{"formula": "H/Si(100)-(2×1) (1 H per dimer atom, then H → Br at 3.4 nm⁻²)", "case": "recoil ejection of Br from the surface, outermost Br atom with 1 Br-Si bond to the surface, recoil along the outward surface normal, 1.18 nm² cell, 0 K", "xc": "r2SCAN meta-GGA", "r(Br–Si) of the bond to the substrate prior to the kick [Å]": 2.24, "Bader partial charge on the recoil bromine atom before it is kicked [e]": -0.67}
{"formula": "the gas-phase dissociation Pd(OH)2 → Pd(OH) + OH", "xc": "B2GP-PLYP-D3(BJ)//ωB97X-D3(BJ)", "remark": "not checked against measurements", "bond dissociation energy at 0 K [eV]": 2.43}
{"formula": "Nd-doped m-ZrO2 (P21/c), 6.25 cat% Nd, with 1.56% compensating O vacancies", "case": "zero stress, one Zr30Nd2O63 special quasirandom structure (SQS)", "xc": "r2SCAN+rVV10", "density [g/cm^3]": 5.896, "ω_eff of the polar phonons [1/cm]": 337}
{"formula": "Hf(NEt2)4 adsorbed on Ru(0001), with a quarter layer of O in hcp hollows (2×2)", "case": "undissociated, 0.57 molecules/nm²", "xc": "r2SCAN+rVV10", "length of the shortest adsorbate-to-surface Hf-O bond [Å]": 2.28, "length of the shortest adsorbate-to-surface H-Ru bond [Å]": 1.86, "largest C-H bond length change upon adsorption [Å]": 0.103, "largest Hf-N bond length change upon adsorption [Å]": 0.077, "largest C-N bond length change upon adsorption [Å]": -0.057}
{"formula": "the gas-phase ion-pair formation e⁻ + GeMeF2 → GeMeF⁺ + F⁻ + e⁻", "xc": "r2SCAN-D4//ωB97X-D3(BJ)", "remark": "not checked against measurements", "thermochemical threshold at 0 K [eV]": 9.66}
{"formula": "Cu3Au-type Pt3Zn", "case": "after r2SCAN structural relaxation", "xc": "DFT (PBEsol)", "areal ballistic conductance for transport normal to the (001) plane [×10¹⁵ S/m²]": 1.09, "areal ballistic conductance for transport normal to the (110) plane [×10¹⁵ S/m²]": 1.10, "areal ballistic conductance for transport normal to the (111) plane [×10¹⁵ S/m²]": 1.11}
{"formula": "SiH4 on the bare titanium (0001) surface", "case": "coverage 0.84 per nm², reacted: split into SiH (on Ti) and 3 × H (on Ti), 3 Si-H bonds opened", "xc": "r2SCAN+rVV10", "remark": "this method missed its lab check; the slab's magnetism is unchecked; the slab's magnetism is probably much exaggerated", "reactive adsorption energy from the gas (negative if exothermic) [eV]": -4.59}
{"formula": "the gas-phase dissociative electron attachment e⁻ + TiCl3(NHtBu) → TiCl3⁻ + NHtBu", "xc": "r2SCAN-D4//ωB97X-D3(BJ)", "remark": "not checked against measurements", "thermochemical threshold at 0 K [eV]": 1.59}
{"formula": "gaseous RhI2", "case": "name: rhodium diiodide", "xc": "ωB97M-V//ωB97X-D3(BJ)", "remark": "a ground state's spin is unsure", "proportion of Rh 4d character in the vertically ionised molecular orbital [%]": 85, "proportion of I 5p character in the vertically ionised molecular orbital [%]": 15, "root-mean-square radius of the orbital emptied on vertical ionisation [Å]": 1.4}
{"formula": "a free-standing (100) film of 3 cation layers cut from polar orthorhombic (Pca21) HfO2", "case": "polar axis c, bare", "xc": "r2SCAN on r2SCAN+rVV10 geometries", "remark": "not checked against measurements; it may have no barrier to the lower form; only metastable", "surface formation energy (mean of both faces) [J/m²]": 2.48, "energy with respect to the bulk monoclinic (P21/c) phase [meV per cation]": 1367.9, "unsigned vacuum potential jump ΔV_vac between opposite faces [eV]": 0.00}
{"formula": "amorphous Ta2O5 with 4.7 OH per 100 Å² of surface", "case": "MoO2Cl2 adsorbed on a full inhibitor layer of ethanol (bound by EtOH + OH* → C2H5O* + H2O; 4.7 per nm²), less one molecule per cell,, 1.27 nm² slab cell, gas phase at 10 Pa", "xc": "transition-state theory on HSE06-D3(BJ)//r2SCAN+rVV10", "remark": "not checked against measurements; one patch of a glass that a learned potential made; the slab has a lower form; with estimated vibrations", "log10(equilibrium coverage) of the molecularly adsorbed species at 400 °C, as a fraction of sites and with reactions neglected": -7.3}
{"formula": "individual Sn atom on a free-standing graphene membrane with one C vacancy, its 3 undercoordinated neighbours replaced by N", "xc": "rev-vdW-DF2 on r2SCAN+rVV10 geometries", "remark": "the same calculation in r2SCAN+rVV10 missed its lab check", "Eb at the lowest-energy site, relative to the free atom (positive = bound) [eV]": 4.50, "energy of the transition state for crossing the sheet, with the free atom as zero [eV]": 1.04, "energy of the lowest-energy site referenced to the adatom on the pristine sheet [eV]": -4.02, "ΔETS for passing through the sheet (ref. adatom on pristine sheet) [eV]": 1.51}
{"formula": "gas-phase silylation Ir(acac)(CO)2 + SiH2Cl2 → Ir(SiHCl2)(CO)2 + Hacac", "case": "Hacac: acetylacetone (enol), acac: acetylacetonate", "xc": "transition-state theory with Eckart tunneling on ωB97M-V//ωB97X-D3(BJ)", "remark": "not checked against measurements", "log10 rate constant (cm3 molecule-1 s-1, 100 °C, high-P limit)": -26.5, "log10 rate constant (cm3 molecule-1 s-1, 200 °C, high-P limit)": -24.0, "log10 rate constant (cm3 molecule-1 s-1, 300 °C, high-P limit)": -22.2, "log10 rate constant (cm3 molecule-1 s-1, 400 °C, high-P limit)": -21.0}
{"formula": "amorphous Al2O3 with 7.2 OH per nm², carrying the product of Mo(cht)(CO)3 → Mo(cht)(CO)2* + CO", "case": "reaction Mo(cht)(CO)2* + H2 → Mo(cht)(CO)(H2)* + CO, in-plane cell area 1.11 nm²", "xc": "r2SCAN+rVV10", "remark": "one patch of a glass that a learned potential made; the slab has a lower form", "Bader charge on the reacting Mo atom in the transition state [e]": 1.45, "Bader charge on the reacting C atom in the transition state [e]": 1.14}
{"formula": "amorphous MoO3, OH coverage 4.1 nm⁻² (native MoOx model)", "case": "reaction OH* + aniline → NHPh* + H2O, in-plane cell area 1.46 nm²", "xc": "optB88-vdW//r2SCAN+rVV10", "remark": "not checked against measurements; one patch of a glass that a learned potential made", "reaction energy from the separated reactants to the separated products [eV]": -0.19}
{"formula": "the gas-phase dissociative ionization e⁻ + BMe2(NHtBu) → BMe(NHtBu)⁺ + CH3 + 2 e⁻", "xc": "ωB97M-V//ωB97X-D3(BJ)", "remark": "not checked against measurements", "thermochemical threshold at 0 K [eV]": 9.78}
{"formula": "gas-phase dissociative electron attachment e⁻ + TeH(tBu) → Te(tBu)⁻ + H", "xc": "CCSD(T)//ωB97X-D3(BJ)", "remark": "not checked against measurements", "thermochemical threshold at 0 K [eV]": 0.90}
{"formula": "hexagonal GeO2", "case": "Mg_Ge defect", "xc": "r2SCAN with HSE06 band edges", "remark": "an unsure finite-size correction; the carriers may be the host's own; a charge may not be stable; the host's gap may be too narrow; the carriers probably lie mostly on the host's atoms", "(+3/+4) CTL above the VBM [eV]": 0.66, "(+3/+4) CTL below the CBM [eV]": 4.82}
{"formula": "surface reaction cyclo[CH(O)CHCHCHCH](a) → CHCHCHCHCHO(a) on the Rh(111) facet", "xc": "optB88-vdW//rev-vdW-DF2", "remark": "not checked against measurements", "energy of reaction with all species adsorbed separately [eV]": -0.37}
{"formula": "β-PtO2", "sg": "Pnnm", "xc": "rev-vdW-DF2", "energy of a P42/mnm polymorph relative to this structure [eV atom⁻¹]": 0.046}
{"formula": "Mo(110) (clean surface)", "case": "reaction C5H7O2* + H2O → Hacac + OH* at a full inhibitor layer of acetylacetone (enol) (bound by Hacac → C5H7O2* + ½ H2; 3.3 per nm²), in-plane cell area 1.54 nm²", "xc": "rev-vdW-DF2//r2SCAN+rVV10", "remark": "r2SCAN+rVV10 missed its lab check on layers' densities and losses; a higher saddle may lie on the way; includes a rearrangement of the surface; the reference surface relaxed to a lower form", "activation barrier relative to the adsorbed state [eV]": 0.67}
{"formula": "clean amorphous InGaZnO4 surface", "case": "surface In atom (bonded to 4 O, and to F of the adsorbate; 1.2 Å below the adsorbate-free surface's top heavy atom) beside reacted ClF3 (split into ClF2 (on In and O) and F (on Zn)), surface coverage 0.86 nm⁻²", "xc": "r2SCAN+rVV10", "remark": "one small patch, and a learned potential made the glass; other products may be lower", "shortest In–O bond length [Å]": 1.96, "longest In–O bond length [Å]": 2.34, "surface–adsorbate In–F bond length [Å]": 2.16}
{"formula": "OH-terminated β-Ga2O3(010) with 5.8 terminal OH/nm² plus 5.8 bridging OH/nm²", "case": "reaction O-GaMe2* + H2O → O-GaMe(OH)* + CH4 (co-reactant's ligand exchange; following O-H* + GaMe3 → O-GaMe2* + CH4; the grafted Ga is bonded to one O and one OH of the surface), in-plane supercell area 1.37 nm²", "xc": "transition-state theory on HSE06-D3(BJ)//r2SCAN+rVV10", "remark": "r2SCAN+rVV10 missed its lab check on barriers", "log10 of the surface reaction rate constant in s⁻¹, starting from the adsorbed state, at 300 °C": 5.4, "log10 of the surface reaction rate constant in s⁻¹, starting from the adsorbed state, at 400 °C": 6.5}
{"formula": "polar orthorhombic (Pca21) HfO2 with Er on 12.5% of the cation sites and compensating vacancies on 3.12% of the O sites", "case": "stress-free, one quasi-random Hf28Er4O62 cell, lowest unconstrained path found for polarization reversal in 32 formula units", "xc": "DFT (PBEsol)", "remark": "not checked against measurements; its saddle is one of uniform reversal", "ΔEsw (switching barrier) [meV per formula unit]": 33.2}